{"compound": "bixbyite In2O3", "space_group": "Ia-3", "system": "W on In's site next to a vacancy of In, charge +1, spin 1/2, on the In site with 6 O at a mean 2.18 Å and the In site with 6 O at a mean 2.19 Å, about C1 symmetry, nucleus: In with 6 O at 2.07 to 2.30 Å, 2.3 Å from the atom with the most spin", "method": "r²SCAN on HSE06 geometries", "remark": "this charge is never the stable one", "indium-115 quadrupole coupling constant eQV_zz/h [MHz]": 96.9, "atomic spin population (Voronoi partitioning) [electrons]": -0.006}
{"compound": "monoclinic hafnium oxide", "system": "In substitutional on Hf adjacent to a Nb substitutional on Hf, charge +1, spin 1/2, about C1 symmetry, nucleus: In with 7 O at 2.09 to 2.34 Å, part of the defect, 2.21 Å from the atom with the most spin", "method": "r²SCAN on HSE06 geometries", "indium-115 quadrupole coupling constant eQV_zz/h [MHz]": 101, "atomic spin population (Voronoi partitioning) [electrons]": -0.004}
{"compound": "rutile SnO2", "space_group": "P42/mnm", "system": "In on Sn's site next to In on Sn's site, charge -1, spin 1/2, about Cs symmetry, nucleus: In with 6 O at 2.06 to 2.21 Å, part of the defect, 2.21 Å from the atom with the most spin", "method": "HSE06 hybrid DFT", "indium-115 quadrupole coupling constant eQV_zz/h [MHz]": -108, "EFG asymmetry parameter η": 0.83, "atomic spin population (Voronoi partitioning) [electrons]": -0.004, "N_s↑ − N_s↓ in the atom's PAW sphere [electrons]": -0.003, "PAW-sphere p spin population of the atom [electrons]": -0.005, "N_d↑ − N_d↓ in the atom's PAW sphere [electrons]": -0.001}
{"compound": "InGaZnO4", "space_group": "P2/m", "system": "Mg on Zn's site next to W on In's site, Ga and Zn ordered in rows, charge +2, spin 1/2, on the In site with 6 O at a mean 2.19 Å, about C1 symmetry, nucleus: In with 6 O at 2.13 to 2.31 Å, 3.33 Å from the atom with the most spin", "method": "r²SCAN on HSE06 geometries", "remark": "sensitive to the k-mesh", "indium-115 quadrupole coupling constant eQV_zz/h [MHz]": 146, "atomic spin population (Voronoi partitioning) [electrons]": 0.003}